Calculated properties

formula & symmetry & system & functional & remark & result \\
\hline
SrZn2As2 & P-3m1 & Al on Zn's site & HSE06 & - & ε(+/0) − E_v 1.14 eV; donor ionization energy (+/0) 0.00 eV \\
zinc-blende InP & F-43m, #216 & point defect V(In) & r2SCAN & v_In can rearrange into a lower defect & ε(-/2-) − E_v 0.45 eV; ε(2-/3-) − E_v 0.70 eV \\
trigonal Pd3P2S8 & P-3m1, #164 & vanadium substitutional on palladium & r2SCAN+rVV10 with HSE06 band edges & - & ε(+/0) − E_v 1.47 eV; donor ionization energy (+/0) 1.13 eV; acceptor ionization energy (0/-) 2.39 eV; E_c − ε(0/-) 0.21 eV \\
orthorhombic NbAg3Se2S2 & Cmm2, #35 & point defect W(Nb) & DD-RSH-CAM & - & ε(+/0) − E_v 1.24 eV; donor ionization energy (+/0) 1.73 eV; acceptor ionization energy (0/-) 2.46 eV; E_c − ε(0/-) 0.52 eV \\
ZrO2 & Pca21 & interstitial Na & r2SCAN with HSE06 band edges & further charges may be stable & ε(+/0) − E_v 4.85 eV; donor ionization energy (+/0) 0.65 eV \\
orthorhombic ordered Ba0.75Sr0.25O & Cmmm, #65 & point defect Ba(i) & r2SCAN with HSE06 band edges & further charges may be stable & ε(+/0) − E_v 3.40 eV; donor ionization energy (+/0) 0.00 eV \\
cubic ordered In0.75Al0.25Sb & P-43m, #215 & point defect Sb(Al) & HSE06 & - & ε(2+/+) − E_v 0.42 eV; E_c − ε(2+/+) 0.41 eV; ε(+/0) − E_v 0.75 eV; donor ionization energy (+/0) 0.08 eV \\
beta-NaFeO2-type InLiSe2 & - & point defect In(Li) & HSE06 & further charges may be stable & ε(2+/+) − E_v 2.00 eV; E_c − ε(2+/+) 0.65 eV; ε(+/0) − E_v 2.04 eV; donor ionization energy (+/0) 0.61 eV \\